Simulation summary

| Formula | Symmetry | Case | Theory | Remark | Lowest optical phonon at the zone centre (negative if imaginary) [cm⁻¹] |
|---|---|---|---|---|---|
| SrMgAg2In2 | P-3m1, No. 164 | sheared by +1.5% between the [1-100] and [0001] axes | PET-MAD-S 1.6 (machine-learned potential) | - | 44.42 |
| BiScSeTe2 | R-3m, No. 166 | - | r²SCAN+rVV10 | - | 15.00 |
| Sn2SSeTe2 | P3m1 | +1% biaxial strain in the (0001) plane | rVV10 | doubtful: it relaxed to a cell whose proportions differ from the given one's by over 8% | 18.86 |
| ZrIr5P | P4/mmm, No. 123 | - | PET-MAD-S 1.6 (machine-learned potential) | - | 89.64 |
| RhP | P6_3/mmc, No. 194 | - | DFT-PBEsol | - | 53.99 |
| Ca3W2N6 | I4/mmm, No. 139 | biaxial ε_∥ = -2.4%, (001) plane | DFT-PBEsol | - | 73.56 |
| MgCu2Zn2O5 | R3m, No. 160 | using the MgCd2Zn2O5 cell parameters | DFT-PBEsol | - | 58.36 |
| KLi2Sb | Amm2, No. 38 | - | SevenNet-0 (machine-learned potential) | - | 11.77 |
| Ag2CdSiSSe3 | Cm, No. 8 | biaxial ε_∥ = +2%, (001) plane | DFT (r2SCAN) | - | 29.83 |
| Fe5Ge | P-3m1, No. 164 | - | PET-OMat-S (machine-learned potential) | - | 146.1 |
| InGaN2 | Cm, No. 8 | - | DFT (r2SCAN) | - | 92.07 |
| Mo2IrSi3 | P4/mmm | +1% biaxial strain in the (110) plane | hybrid DFT (HSE06) | - | 34.45 |